Calculated properties

ordered NiGe0.5Si0.5 (Pmn2_1)
functional: AM05
atomic volume: 12 Å^3/atom